1. Si2CO2, Ga_Si in a sheet, on 1 of 8 sublattice sites: PBE+D3(BJ) (remark: doubtful: it includes the strain energy of another functional's geometry) substitution energy 3.06 eV
2. CaS (F-43m), Se substituting for S, 1 in 16: MACE-MPA-0 (machine-learned potential) substitution energy 0.21 eV
3. TaMoSe2Te2 (P3m1), In_Mo, on 1 of 4 sublattice sites: PET-MAD-S 1.6 (machine-learned potential) (remark: doubtful: it includes the strain energy of another functional's geometry) substitution energy 2.45 eV
4. NaAu2 (Fd-3m), Hf substituting for Na, 1 in 8: DFT (PBE) substitution energy 1.56 eV